Computed values

| Compound | Symmetry | Case | Theory | Remark | Result |
|---|---|---|---|---|---|
| amorphous HfO2 with 6.7 F per nm² | - | reaction F* + RuO4 → RuO4F* (bound by one of its O in the place of that F), 1.19 nm² cell | rev-vdW-DF2//r2SCAN+rVV10 | not checked against measurements; one patch of a glass that a learned potential made; the slab has a lower form | reaction energy from the separated reactants to the adsorbed products 0.60 eV |
| gaseous InF2⁺ | - | singlet, cation of: indium difluoride | ωB97X-D3(BJ) | - | In–F distance (center to ligand) 1.845 Å; angle between two In–F bonds 180 ° |
| a-InGaZnO4 model prepared by cooling at 3 K/ps | - | O atom (bonded to 2 In, 1 Ga and 1 Zn; 3.01 Å from the defect) at an O vacancy (charge 0; the missing O was bonded to 2 In and 1 Ga; nearest metals Ga at 1.6 Å, In at 1.8 Å, In at 2.4 Å, Ga at 3.3 Å and Zn at 3.4 Å) | LAK on r2SCAN geometries | such values missed their lab check; a learned potential made the glass | nuclear quadrupole coupling constant C_Q of ¹⁷O -2.70 MHz |
| the gas-phase dissociative ionization e⁻ + TiCp2Cl2 → TiCpCl2⁺ + Cp + 2 e⁻ | - | - | ωB97M-V//ωB97X-D3(BJ) | not checked against measurements | thermodynamic threshold energy at 0 K 10.05 eV |
| Si0.5Ge0.5(100) 2×1 with a single H bonded to each dimer atom | - | etch step (*Ge)(*GeH)(*Si)SiH + H2O(g) → (*Ge)(*Si)SiH(OH) + *GeH2 (H2O breaking the Si-Ge dimer bond), at a site where one Si atom starts bonded to H at 1.49, Si at 2.36, Ge at 2.40, Ge at 2.45 Å, 1.22 nm² cell | r2SCAN+rVV10 | one random arrangement of the alloy | ZPE correction to the activation energy from the adsorbed state 0.00 eV; ZPE(TS) − ZPE(separated reactants) 0.05 eV; ZPE contribution to the adsorption energy of the unreacted adsorbed state 0.05 eV; zero-point energy correction to the reaction energy, from separated reactants to product 0.00 eV |
| amorphous In-Ga-Zn-O (In:Ga:Zn = 5:1:3) | - | O atom (bonded to 2 In and 2 Zn; 2.62 Å from the defect) at interstitial H (charge -1; as H on metal; nearest metals In at 1.8 Å, Zn at 1.9 Å, In at 2.3 Å, Ga at 2.5 Å and Zn at 3.4 Å) | r²SCAN | not checked against measurements; a learned potential made the glass; usually not the lowest form at this charge; without the cell's charged background, about 0.2 eV higher per unit of positive charge; with the core hole its sign may differ | O 1s BE shift (initial state only) vs. mean O BE of the defect-free film -0.17 eV; initial-state O 1s core-level shift (CLS) from the same atom's binding energy in the pristine structure -0.20 eV |
| H at an interstitial site in amorphous Ga-Zn oxide (Ga:Zn = 1:5 at. ratio) | - | mean over sites | HSE06 (relaxed in HSE06) | a learned potential made the glass; not checked against measurements; the RPA puts such levels lower in energy | E_CBM − ε(+1/-1) (hydride only for q = -1) -0.50 eV |
| indium substituted for one silicon atom 2.6 Å beneath the silicon-terminated (011) surface of RhSi with the MnP-type structure | - | axes b < a < c | rev-vdW-DF2 | - | In height above the topmost atoms of the clean surface -2.33 Å; off-site displacement of In 0.24 Å; distance from the indium atom to its nearest rhodium neighbor 2.60 Å; distance from the indium atom to its nearest silicon neighbor 2.84 Å; partial charge on In from Bader analysis 0.68 e; Δr_max (host atoms) 0.51 Å |
| clean Si(111)-2×2 with adatoms | - | reaction SiH3Cl(g) → SiH3* + Cl* (dissociative adsorption; SiH3 goes to the Si rest atom and Cl to the Si adatom) at an adatom and the nearest rest atom (bare Si and bare Si), 1.54 nm² cell | r2SCAN+rVV10 | - | ZPE correction to the activation energy relative to the adsorbed state 0.00 eV; ΔZPE‡ relative to the separated reactants 0.01 eV; vibrational zero-point contribution to the adsorption energy ΔE_ads in the pre-reaction complex 0.01 eV; zero-point correction to the reaction energy (from the separated reactants to the product) 0.02 eV |
| AlB2-type ScB2 | - | - | r²SCAN | not checked against measurements | area fraction of open FS sheets 87 %; S_e,closed/S_FS (area ratio, closed electron pockets to total Fermi surface) 8 %; fraction of the total Fermi surface area in closed hole pockets 5 % |
| B2 RhAl | No. 221 | r2SCAN structure | LAK + Boltzmann transport with a constant mean free path | the same calculation in r2SCAN missed its lab check; the mean Hall coefficient's sign depends on the scattering that is assumed | weak-field ordinary Hall coefficient at 295 K -2.16 ×10⁻¹⁰ m³/C |
| O at an interstitial site in amorphous In-Ga oxide (In:Ga = 1:1 at. ratio) | - | at a site where it rests at charge 0 as a peroxide ion, with O bonded to Ga at 1.96 Å, Ga at 2.01 Å, and O bonded to Ga at 1.89 Å | HSE | a learned potential made the glass; not checked against measurements, and a related check on crystals missed; a single hole may be bound too weakly; one site in one model | trap depth E_c − E_t (0/−) 0.64 eV; trap depth E_c − E_t (−/2−) 1.20 eV; trap level E_t − E_v (0/−) 1.95 eV; trap level E_t − E_v (−/2−) 1.39 eV |
| bare Ru(0001) | - | HfCl4 adsorbed on a full inhibitor layer of CF3COOH (bound by CF3COOH → C2O2F3* + ½ H2; 6.3 per nm²), less one molecule per cell,, 1.57 nm² cell, gas at 10 Pa | transition-state theory on optB88-vdW//r2SCAN+rVV10 | not checked against measurements; with estimated vibrations | log10 of the equilibrium fractional coverage by the intact molecule at 250 °C, ignoring reactions -9.3 |
| beta-Ga2O3 | C2/m | Sb on Ga's site, in its lowest form at each charge | DD-r2SCAN | not checked against measurements | P_min (q = 0), lowest principal value of the elastic dipole tensor P_ij (P > 0 for expansion) 14.7 eV; middle principal value of the elastic dipole tensor P_ij at q = 0 (positive = expands the crystal) 20.1 eV; largest eigenvalue of the defect force-dipole tensor at charge 0 (positive when the defect expands the lattice) 20.8 eV |
| GaEt3 adsorbed on dried amorphous SiO2, with strained, exposed Si and 1.4 free OH per nm² | - | coverage 0.69 per nm², reacted: split into GaC4H10 (on O) and C2H5 (on Si), 1 Ga-C bond opened | HSE06-D3//r2SCAN+rVV10 | the same calculation in r2SCAN+rVV10 missed its lab check; one small patch, and a learned potential made the glass; the surface is metastable, as it has a lower form; other products may be lower | energy change on reactive adsorption of the gas-phase molecule (negative if exothermic) -3.59 eV |
| dissociation of adsorbed HN(CH3)2 into N(CH3)2* and H* on Si-terminated t-MoSi2(112) (tetragonal) | - | - | RPBE//rev-vdW-DF2 | - | activation energy from the adsorbed reactant 1.04 eV; E_a,app (from the gas-phase reactant) 0.36 eV |
| NH2/NH-terminated amorphous Si3N4 (4.3 NH2/nm², 4.3 NH/nm²) | - | reaction N-H* + Ru(tmm)(CO)3 → N-Ru(CO)3(tmm·H)* (Ru(tmm)(CO)3 = tricarbonyl(trimethylenemethane)ruthenium) at a full inhibitor layer of CF3COOH (bound by CF3COOH + NH2* → C2O2F3* + NH3; 3.4 per nm²), 1.16 nm² cell | HSE06-D3(BJ)//r2SCAN+rVV10 | not checked against measurements; its edge-sharing tetrahedra may be unusually reactive; one patch of a glass that a learned potential made; the slab has a lower form | reaction energy from the separated reactants to the adsorbed products 1.01 eV |
| amorphous Ga-Zn mixed oxide with a molar Ga-to-Zn ratio of 1:2 | - | O atom (bonded to 1 Ga and 3 Zn; 2.58 Å from the defect) at an O vacancy holding two H (charge 0; as two H on metals; the missing O was bonded to 1 Ga and 3 Zn; nearest metals Zn at 1.6 Å, Ga at 1.9 Å, Zn at 1.9 Å, Zn at 3.0 Å and Zn at 3.2 Å) | r²SCAN | not checked against measurements; a learned potential made the glass; with the core hole its sign may differ | O 1s BE shift (initial state only) vs. mean O BE of the defect-free film 0.39 eV; initial-state O 1s core-level shift (CLS) from the same atom's binding energy in the pristine structure 0.21 eV |
| bare molybdenum(110) | - | full inhibitor layer of 3-hexyne (bound by hexyne → C6H9* + ½ H2), 1.54 nm² cell, 3.3 molecules per nm² | rev-vdW-DF2//r2SCAN+rVV10 | r2SCAN+rVV10 missed its lab check on layers' densities and losses | total reaction energy of the layer divided by its number of molecules -3.06 eV; reaction energy for re-adsorption of the most weakly bound molecule -2.37 eV |
| HCl adsorbed on bare In0.5Ga0.5As(110) | - | coverage 0.69 per nm², intact | rev-vdW-DF2//r2SCAN+rVV10 | the same calculation in r2SCAN+rVV10 missed its lab check; the alloy is an ordered stand-in; at best metastable, as a reacted form is lower in r2SCAN+rVV10 | energy of adsorption, negative when adsorption is favorable -0.44 eV |
| clean (0001) facet of α-phase Al2O3 | - | reaction H2 → H* + H* (dissociative adsorption), 1.37 nm² cell | ωB97M-V//r2SCAN+rVV10 | r2SCAN+rVV10 missed its lab check on barriers | transition-state energy relative to the adsorbed state 0.87 eV; relative energy of the transition state (zero = separated reactants) 0.66 eV; reverse barrier 1.17 eV |
| Co | No. 194 | Mn_Co at the prismatic ⟨a⟩ edge dislocation, Burgers vector 1/3⟨11-20⟩, line along [0001], glide plane (1-100), one defect per 8.2 Å of line | r2SCAN on RPBE geometries | this method missed its lab check in other metals; the guest's moment changes sign between sites or methods; this method wrongly puts fcc cobalt below hcp | binding energy to the dislocation (positive = attractive) 1.00 eV |
| hydroxylated cubic bixbyite In2O3(111) (initial bridging OH density 3.4 nm⁻²) at an adsorbed HCl coverage of 2.3 nm⁻² | - | removal of one surface atom as InCl3(g), 1.78 nm² cell | r2SCAN+rVV10 | not checked against measurements; a rebuilt layer, which a real surface needn't reach; an upper bound | lowest-energy removal cost among the sites examined, any ligands taken off the surface 6.38 eV |
| amorphous In-Ga-Zn-O (In:Ga:Zn = 4:2:3) | - | In atom (bonded to 5 O; 3.46 Å from the defect) at an O vacancy holding one H (charge +1; as H on metal; the missing O was bonded to 1 In, 1 Ga and 1 Zn; nearest metals Ga at 1.9 Å, Zn at 2.3 Å, In at 2.6 Å, Zn at 3.0 Å and In at 3.5 Å) | r²SCAN | such values missed their lab check, which had only other elements; a learned potential made the glass | ¹¹⁵In NQCC (C_Q) -150 MHz; EFG asymmetry parameter η 0.70 |